Al2LaCaSi2 [P-3m1] by WC => mean density of states in a window of roughly ±0.2 eV centred on EF 0.443 states/eV per atom
AuSO4 [I-4] by r2SCAN meta-GGA => mean density of states in a window of roughly ±0.2 eV centred on EF 0.678 states/eV per atom
full-Heusler Co2MnSi, under biaxial strain of +4.5% in the (110) plane, other dimensions fixed by SCAN => mean density of states in a window of roughly ±0.2 eV centred on EF 0.336 states/eV per atom, average Fermi velocity 5.038 10⁵ m/s, DOS spin polarization near EF 81.10 %, largest local magnetic moment (spin contribution) 3.274 μB; vs measured: unstrained Co2MnSi (L21, Fm-3m): ordered moment = 3.6 μB (for Mn)
MoNi2 [Cmcm] by HISS => mean density of states in a window of roughly ±0.2 eV centred on EF 0.332 states/eV per atom
PdRuSc2 [P4/mmm], with the lattice vectors of Sc2RuNi by DFT (PBEsol) => mean density of states in a window of roughly ±0.2 eV centred on EF 0.312 states/eV per atom
Cr7Nb [I4/mmm] by HSE03 => mean density of states in a window of roughly ±0.2 eV centred on EF 0.478 states/eV per atom
SnTi4AgC2 [P-6m2] by DFT (PBEsol) => mean density of states in a window of roughly ±0.2 eV centred on EF 0.614 states/eV per atom, VRH shear modulus G 76.17 GPa, VRH-averaged elastic modulus E 194.2 GPa, single-crystal elastic constant C11 278.3 GPa, single-crystal elastic constant C12 98.80 GPa, single-crystal elastic constant C13 68.64 GPa
MoTi5 [Cmmm], with the lattice vectors of V5Mo by OFR2 => mean density of states in a window of roughly ±0.2 eV centred on EF 1.380 states/eV per atom